DFT results

## H3PO4 attack on a Si(OH)F2-OSiH3 cluster representing SiO2 with Si–O bond rupture in aqueous medium, 1 M etchant, 4 more waters treated explicitly, associative channel
ωB97M-V/SMD//B3LYP-D4 results
remark: this method missed its lab check; the change with temperature is unreliable
activation free energy at 80 °C (largest rise from the reactants or any earlier minimum): 59.1 kJ mol⁻¹
common logarithm of the transition-state theory (TST) rate per bond per second in 1 molar etchant at 80 °C: 4.1
activation free energy at 160 °C (largest rise from the reactants or any earlier minimum): 75.1 kJ mol⁻¹
common logarithm of the transition-state theory (TST) rate per bond per second in 1 molar etchant at 160 °C: 3.9

## amorphous mixed oxide of indium, gallium and zinc in the atomic proportions 3:2:1, O atom (neighbours In at 2.08 Å (which has 4 O), In at 2.10 Å (6 O), In at 2.11 Å (5 O), In at 2.23 Å (6 O); 2.82 Å from the defect) at an O vacancy (charge +2; the missing O was bonded to 4 In; nearest metals In at 2.4 Å, In at 2.6 Å, In at 2.6 Å, In at 2.7 Å and Ga at 3.8 Å)
r²SCAN with a full core hole results
remark: such values missed their lab check; a learned potential made the glass
defect-induced shift of the same atom's O K-edge onset: -0.06 eV
shift in the center of gravity of the O K-edge absorption relative to the same atom without the defect: -0.01 eV

## polar orthorhombic HfO2 (space group Pca2_1, No. 29), Mg–vacancy defect pair (MgHf–VO), charge +1, spin 1/2, on the O site with 3 Hf at a mean 2.10 Å, about C1 symmetry, nucleus: Hf with 7 O at 2.04 to 2.24 Å, 2.24 Å from the atom with the most spin
r²SCAN on HSE06 geometries results
remark: this charge is never the stable one; the electron may be partly the host's own; the isotropic part lacks core polarization
isotropic hyperfine coupling constant of ¹⁷⁷Hf: -15.7 MHz
¹⁷⁷Hf anisotropic hyperfine parameter b (A∥ = a + 2b): -0.54 MHz

## indium gallium oxide (amorphous, 1 In per 1 Ga), O atom (bonded to 1 In and 2 Ga; 2.77 Å from the defect) at interstitial H (charge -1; as H on metal; nearest metals Ga at 1.6 Å, In at 2.0 Å, Ga at 2.7 Å, In at 2.7 Å and Ga at 3.3 Å)
LAK on r²SCAN geometries results
remark: such values missed their lab check; a learned potential made the glass; usually not the lowest form at this charge
¹⁷O QCC (C_Q): 4.93 MHz

## beta-Ga2O3 (space group C2/m), Fe on Ga's site next to Sn on Ga's site, in its lowest form at each charge
HSE06 hybrid DFT results
remark: the supercell may bias an open shell's anisotropy; not checked against measurements
P_min (q = +1, EF at VBM), lowest principal value of the elastic dipole tensor Pij (P > 0 for expansion): 7.6 eV
P2 (principal elastic dipole components ordered P1 ≤ P2 ≤ P3, positive = expansive), q = +1, EF = E_VBM: 9.6 eV
highest elastic dipole principal value for the defect with charge +1, Fermi level at the top of the valence band (expansion positive): 10.3 eV

## one W adatom on the Ta(110) surface biaxially compressed by 3%
r²SCAN+rVV10 results
minimum adatom–Ta distance at the TS of the lowest-barrier hop: 2.44 Å
hTS of the easiest hop (zero at the clean surface's outermost atom): 1.81 Å
q_Bader(TS), lowest-barrier hop: -0.54 e
adatom spin moment magnitude (Hirshfeld) at the lowest-barrier hopping saddle point: 0.00 μB

## α-cristobalite SiO2(101) with 4.9 Q3 silanols (single Si-OH) per nm², reaction O-H* + Co(acac)3 → O-Co(acac)2* + Hacac (first ligand exchange), cell cross-section 1.63 nm² parallel to the surface
r²SCAN+rVV10 results
remark: a structure isn't fully relaxed; its electronic state is in doubt; the saddle may be that of another motion
ZPE(TS) − ZPE(adsorbed state): -0.03 eV
zero-point energy correction to the transition-state energy relative to the separated reactants: -0.04 eV

## CH3OH adsorbed on Ru(0001) precovered with 5.9 O per nm², 1.02 nm² cell
rev-vdW-DF2 results
minimum bond length from adsorbed-species oxygen to surface ruthenium: 2.23 Å
max. C-H bond length (adsorbate): 1.10 Å
adsorbate C–O bond length: 1.45 Å
adsorbate O–H bond length: 0.98 Å

## hydroxylated α-Al2O3(0001), with 15.3 bridging OH per nm², band of the Al-O stretch of OH bonded to two Al (mixed with the bend of OH bonded to two Al; one mode per cell) at the reacting site after the step O-H* + SiPh(OMe)3 → O-SiPh(OMe)2* + MeOH, 1.4 nm² cell
r²SCAN+rVV10 results
remark: not checked against measurements; the product may have lower forms; less sure, as it couples to atoms that were held
IR band intensity per simulation cell (electric field along the surface normal): 11 km/mol

## gallium zinc oxide (amorphous, 5 Ga per 1 Zn), O atom (neighbours Ga at 1.80 Å (which has 4 O), Ga at 1.87 Å (5 O), Ga at 2.12 Å (6 O)), defect-free quenched configuration #7, spectral broadening 1 eV, measured ZnO peak used as the energy calibration standard
r²SCAN with a full core hole results
remark: not checked against measurements; a learned potential made the glass
oxygen K-edge photoabsorption cross section at peak 1 of 3: 1.40 Mb
O K-edge absorption cross section at the 2nd of 3 peaks: 0.74 Mb
absolute height of the 3rd of 3 oxygen K-edge absorption peaks: 0.45 Mb

## MgZn7Se8 (space group F-43m), B on Zn's site, an ordered alloy, on the 24g site with 4 Se neighbours at a mean 2.46 Å
DD-RSH-CAM results
remark: a charge may not be stable; a further charge may be stable; this method missed its lab check
highest stable charge state: 1 e
lowest thermodynamically stable charge state: -1 e

## phosphorus vacancy near the interface of HfO2 with the In-terminated (001) surface of InP, 8.0 Å deep in InP, measured from interface 1 (upper cation-terminated (001) face of InP against HfO2), 4 In neighbours
HSE06 hybrid DFT results
remark: one site in one model; a metastable level; this method missed its lab check; includes rebonding
optical (vertical) defect level for charge 0 → -1, referenced to the valence band edge of InP: 1.51 eV
Franck-Condon shift in the final state of the 0 → -1 charge transition: 0.57 eV
optical (vertical) defect level for charge -1 → 0, referenced to the valence band edge of InP: 0.46 eV
Franck-Condon shift in the final state of the -1 → 0 charge transition: 0.48 eV
mass-weighted displacement ΔQ between charge states 0 and -1: 12.6 amu^½ Å